First-principles data

Fe3Co4Ge in P4/mmm by r2SCAN => net magnetization 2.0 μB/atom
Li2FeO3 in C2/c by r2SCAN+U => net magnetization 0.0 μB/atom